Calculated properties

compound, case, theory, remark, result
hydrogen-covered germanium (110) surface, "reaction SiH3CH3(g) + H* → SiH2CH3* + H2(g) (exchange with a surface group; the two bonds swap partners) at a surface Ge atom, A = 1.36 nm² per surface cell", rev-vdW-DF2//r2SCAN+rVV10, not checked against measurements, "activation energy from the adsorbed state 2.13 eV; transition-state energy relative to the separated reactants 1.94 eV; reverse barrier from the adsorbed products 2.28 eV; overall barrier height, largest energy difference between any state and a later, higher one, counting desorption 2.13 eV"
α-cristobalite SiO2(101) with 4.9 single silanols per nm², "reaction O-SiHCl2* + H2O → O-SiCl2(OH)* + H2 (co-reactant's ligand exchange; following O-H* + SiHCl3 → O-SiHCl2* + HCl; the grafted Si is bonded to one O of the surface), 1.63 nm² cell", rev-vdW-DF2//r2SCAN+rVV10, r2SCAN+rVV10 missed its lab check on barriers, activation energy from the adsorbed state 1.27 eV; transition-state energy relative to the separated reactants 0.60 eV; reverse barrier from the adsorbed products 1.75 eV